{"compound": "lithium iron(III) pyrophosphate", "space_group": "P21", "method": "r2SCAN+U", "averaged Li self-IFC [N/m]": 60, "averaged Fe self-IFC [N/m]": 264, "averaged P self-IFC [N/m]": 1012, "averaged O self-IFC [N/m]": 367}
{"compound": "Li3AlBi2", "space_group": "Ibam", "method": "DFT (r2SCAN)", "averaged Li self-IFC [N/m]": 24, "averaged Al self-IFC [N/m]": 92, "averaged Bi self-IFC [N/m]": 80}